Calculations on Nb (niobium) (space group Fddd) ((010)-plane biaxial strain: +1.5%, cell clamped out of plane) with PET-OMAD-S (machine-learned potential) (remark: without LO-TO splitting) yield a highest-frequency Γ mode without LO–TO splitting of 195 cm-1.
With CHGNet 0.3.0 (machine-learned potential), we obtain for Cu3 Ir4 (space group R3) (P = 5 GPa) (remark: without LO-TO splitting) a highest-frequency Γ mode without LO–TO splitting of 197 cm-1.
Calculations on TaGe2 (space group P6222) (at 10 GPa) with PET-OMAD-S (machine-learned potential) (remark: without LO-TO splitting) yield a highest-frequency Γ mode without LO–TO splitting of 269 cm-1.
Calculations on YAlO3 (yttrium orthoaluminate) (space group P3m1) with MACE-MPA-0 (machine-learned potential) (remark: without LO-TO splitting) yield a highest-frequency Γ mode without LO–TO splitting of 746 cm-1.
With SevenNet-0 (machine-learned potential), we obtain for Al1 K1 O3 (space group P4mm) (remark: without LO-TO splitting) a highest-frequency Γ mode without LO–TO splitting of 661 cm-1.
With DFT-PBEsol, we obtain for Pd1 Se1 Sr2 (space group R-3m) (remark: without LO-TO splitting) a highest-frequency Γ mode without LO–TO splitting of 159 cm-1.
With DFT-HSE06, we obtain for Pt3 W2 (space group I4/mmm) (remark: without LO-TO splitting) a highest-frequency Γ mode without LO–TO splitting of 200 cm-1.
Calculations on Pb1 Te2 (space group I4/mcm) ([110], [001] shear strain component = +4.5%) with DFT-HSE06 (remark: without LO-TO splitting) yield a highest-frequency Γ mode without LO–TO splitting of 187 cm-1.